First-principles data

Compound & Symmetry & System & Method & Remark & Principal ²³Na hyperfine coupling constant (smallest in magnitude) [MHz] & ²³Na HFC principal value A$_i$ (middle in magnitude) [MHz] & Principal component of the sodium-23 hyperfine interaction with the greatest magnitude [MHz] \\
\hline
magnesia (MgO) & Fm$\bar{3}$m, #225 & Na replacing Mg ($\mathrm{Na_{Mg}}$), charge 0, spin 1/2, about Cs symmetry, nucleus: Na with 6 O at 2.17 to 2.23 Å, part of the defect, 2.23 Å from the atom with the most spin & HSE06 hybrid DFT & HSE06, which gave the structure, may spread the hole too far; its structure isn't quite that of the measured centre; the isotropic part lacks core polarization & -10.4 & -20.7 & -20.7 \\